DFT results

* clean α-Al2O3(0001), reaction AlCl3(py)* + 3 H* (on O) → Al vacancy holding 3 H + AlCl3(py)(g) (py = pyridine) at a top Al atom (originally bonded to 3 O), 1.37 nm² cell: rev-vdW-DF2//r2SCAN+rVV10 (remark: not checked against measurements; a state may be metastable) desorption energy (E_des) of the etch product 2.19 eV
* fluorinated β-Ga2O3(010), with 11.6 F per nm², reaction Ga(acac)2* + F* → Ga vacancy + GaF(acac)2(g) at a top Ga atom (originally bonded to 3 F and 2 O), 1.37 nm² cell: RPBE//r2SCAN+rVV10 (remark: not checked against measurements; a state may be metastable; the surface is metastable, as it has a lower form) desorption energy (E_des) of the etch product 0.75 eV
* (010)-oriented YF3 surface, reaction Y(C2H5)2* + F* → Y vacancy + YF(C2H5)2(g) at a top Y atom (originally bonded to 8 F), 1.66 nm² cell: HSE06-D3(BJ)//r2SCAN+rVV10 (remark: not checked against measurements) desorption energy (E_des) of the etch product 5.56 eV
* amorphous AlF3 (a-AlF3), reaction Al(acac)2* + F* → Al vacancy + AlF(acac)2(g) at a top Al atom (originally bonded to 5 F), 1.39 nm² cell: RPBE//r2SCAN+rVV10 (remark: not checked against measurements; crowded by its periodic images; one site of one small amorphous model) desorption energy (E_des) of the etch product 1.21 eV
* (100)-oriented HfF4 surface, reaction Hf(acac)3* + F* → Hf vacancy + HfF(acac)3(g) at a top Hf atom (originally bonded to 6 F), 1.52 nm² cell: RPBE//r2SCAN+rVV10 (remark: not checked against measurements; a state may be metastable) desorption energy (E_des) of the etch product -1.66 eV
* bare (100) facet of CoO, reaction Co(acac)2* + 2 H* (on O) → Co vacancy holding 2 H + Co(acac)2(g) at a top Co atom (originally bonded to 5 O), 1.42 nm² cell: HSE06-D3(BJ)//r2SCAN+rVV10 (remark: not checked against measurements; a structure isn't fully relaxed; another spin state is close in energy) desorption energy (E_des) of the etch product 2.57 eV
* (10-14)-oriented MgCl2 surface, reaction Mg(C2H5)2* → Mg vacancy + Mg(C2H5)2(g) at a top Mg atom (originally bonded to 5 Cl), 1.56 nm² cell: ωB97M-V//r2SCAN+rVV10 (remark: not checked against measurements) desorption energy (E_des) of the etch product 2.50 eV
* fluorinated anatase TiO2(101) at an F density of 10.3 per nm², reaction Ti(hfac)2* + 2 F* → Ti vacancy + TiF2(hfac)2(g) at a top Ti atom (originally bonded to 4 O and 2 F), 1.16 nm² cell: ωB97M-V//r2SCAN+rVV10 (remark: not checked against measurements; a state may be metastable; crowded by its periodic images) desorption energy (E_des) of the etch product 2.37 eV